DFT results

Calculations on monoclinic Hf4AgHg2N2 [No. 10] with DFT-r2SCAN yield a net moment of 0.00 μB per atom.
With r²SCAN+rVV10, we obtain for KNaMgSnSe4 [I-4] a bulk modulus of 26 GPa.
With HSE06+D3, we obtain for AgCd2AlTe4 [I-4] a net moment of 0.00 μB per atom.
Calculations on monoclinic ordered In0.25Ga0.75Te [No. 14] with r²SCAN+rVV10 yield a volume of 31.7 Å³ per atom.
Calculations on cubic Ce3N4 [No. 220] with DFT-HSE06 yield an energy of formation of -1.21 eV per atom.
With DFT-r2SCAN, we obtain for SrNi4B [Imma] a volume of 12.9 Å³ per atom.
With DD-r²SCANH with spin-orbit coupling, we obtain for monoclinic ordered W0.5Mo0.5O3 [No. 14] a computed band gap of 3.26 eV.
With r²SCAN+rVV10, we obtain for rhombohedral ordered Sn0.75Ge0.25Te [No. 160] an energy of formation of -0.21 eV per atom.